{"compound": "La2PoO2", "space_group": "#139", "method": "r2SCAN", "V_zz(O) [×10²¹ V/m²]": 0.41, "EFG asymmetry (O)": 0.00, "O NQCC (absolute value) [MHz]": 0.257, "highest NQR transition frequency for O [MHz]": 0.077}
{"compound": "MnIn4", "space_group": "Im-3m", "method": "r2SCAN", "NN Mn–In separation [angstrom]": 2.70}
{"compound": "Rb4PaU3S12", "space_group": "#229", "method": "r²SCAN+rVV10", "energy above hull (E_hull) [meV atom⁻¹]": 1, "energy of cohesion [eV per atom]": 4.93, "volumetric mass density [g/cm³]": 4.94, "ΔE_f with SOC [eV per atom]": -1.689}
{"compound": "Zr3NiRh2", "space_group": "#65", "method": "r2SCAN", "interband contribution to ε_2 at 3 eV": 14, "interband contribution to ε_2 at 5 eV": 12}
{"compound": "ScZrCS", "space_group": "P63mc", "method": "r2SCAN", "S NQCC (absolute value) [MHz]": 3.55, "highest NQR transition frequency for S [MHz]": 1.77}
{"compound": "PdHg4", "space_group": "#229", "method": "r2SCAN", "DOS(E_F) (with SOC) [per eV per atom]": 0.23}
{"compound": "CaYPd4Ga2", "space_group": "#187", "method": "r2SCAN", "average Bader charge of Ca [e]": 1.40, "average Bader charge of Y [e]": 1.78, "average Bader charge of Pd [e]": -0.92, "average Bader charge of Ga [e]": 0.24}
{"compound": "Sc4NiCu2Ga", "space_group": "#166", "method": "r2SCAN", "NN Sc–Ni separation [angstrom]": 2.69, "NN Sc–Cu separation [angstrom]": 2.75, "NN Sc–Ga separation [angstrom]": 2.85}
{"compound": "CaPt", "space_group": "#194", "method": "r2SCAN", "abs. cross section per particle volume (small sphere in water, 400–700 nm) [μm²/μm³]": 18, "abs. cross section per particle volume (small sphere in water, 700–1350 nm) [μm²/μm³]": 7.8}
{"compound": "Ba2RuN2", "space_group": "I4/mmm", "method": "r2SCAN", "volume per atom [Å³/atom]": 22.7}
{"compound": "ordered La3In0.5Ga0.5", "space_group": "#123", "method": "r2SCAN", "formation enthalpy [eV per atom]": -0.34}
{"compound": "PtCuIn4", "space_group": "P4/mmm", "method": "r2SCAN", "calculated bandgap energy [eV]": 0.00}